First-principles data

rev-vdW-DF2 gives the reaction BF2* → BF* + F* on Mo(321) (remark: this method missed its lab check) an activation barrier relative to the adsorbed reactant of 0.11 eV.
r²SCAN+rVV10//rev-vdW-DF2 gives the loss of one H atom from adsorbed H₂O to the Al/Sc-terminated Al₃Sc(111) surface, leaving OH* and H* (remark: the same calculation in rev-vdW-DF2 missed its lab check) an activation barrier relative to the adsorbed reactant of 0.78 eV and an apparent activation energy relative to the gas-phase reactant of -0.06 eV.
rev-vdW-DF2 predicts that the reaction Ta((CH3)3CN)(N(CH3)2)3(NH2)* → Ta((CH3)3CN)(HN(CH3)2)(N(CH3)2)2(NH)* on N-terminated ε-TaN(10-11) (remark: this method missed its lab check) has an activation barrier relative to the adsorbed reactant of 1.28 eV.
rev-vdW-DF2 predicts that the elementary step CpH* → (Cp)* + H* over Ir(111) (remark: this method missed its lab check) has an activation barrier relative to the adsorbed reactant of 0.58 eV and an apparent activation energy relative to the gas-phase reactant of -1.90 eV.